Computed values

1. Rb₃K₃Te₂F₂ (Fmmm): AM05 (remark: doubtful: it includes the strain energy of another functional's geometry) mixing energy relative to Rb₃TeF and K₃TeF in the Pm-3m structure 7.273 meV/atom
2. wurtzite ZnO (P63mc), +3% shear strain between [1-100] and [11-20]: DFT (PBEsol) lowest Γ-point phonon frequency excluding acoustic modes (imaginary reported as negative) 86.87 1/cm